{"formula": "AlHCl₂(ads) on Mo(110)", "xc": "detailed balance with unit sticking on r2SCAN+rVV10//rev-vdW-DF2", "remark": "the same calculation in rev-vdW-DF2 missed its lab check on binding energies; some starts fell apart, so it may be short-lived", "lg(k_des/s⁻¹) at T = 200 °C": -13.8, "lg(k_des/s⁻¹) at T = 300 °C": -8.5, "lg(k_des/s⁻¹) at T = 400 °C": -4.9}
{"formula": "CH₃Br(ads) on hex. MoSi₂(101̄1) (Si-term.)", "xc": "detailed balance with unit sticking on rev-vdW-DF2", "remark": "this method missed its lab check on binding energies", "lg(k_des/s⁻¹) at T = 200 °C": 10.7, "lg(k_des/s⁻¹) at T = 300 °C": 11.3, "lg(k_des/s⁻¹) at T = 400 °C": 11.7}
{"formula": "Hacac* on Ru(101̄1)", "case": "Hacac: acetylacetone (enol)", "xc": "detailed balance with unit sticking on optB88-vdW//rev-vdW-DF2", "remark": "the same calculation in rev-vdW-DF2 missed its lab check on binding energies", "lg(k_des/s⁻¹) at T = 200 °C": -2.4, "lg(k_des/s⁻¹) at T = 300 °C": 1.4, "lg(k_des/s⁻¹) at T = 400 °C": 4.1}
{"formula": "CH₃CH(CH₃)NCHCH₃ on the Ni/Si-terminated (111) surface of NiSi", "xc": "detailed balance with unit sticking on r2SCAN+rVV10//rev-vdW-DF2", "remark": "the same calculation in rev-vdW-DF2 missed its lab check on binding energies", "lg(k_des/s⁻¹) at T = 200 °C": -6.3, "lg(k_des/s⁻¹) at T = 300 °C": -1.9, "lg(k_des/s⁻¹) at T = 400 °C": 1.2}